Simulation summary

NbCrP3 in P4/nmm, no. 129 by r2SCAN+rVV10 => E_f -0.54 eV/atom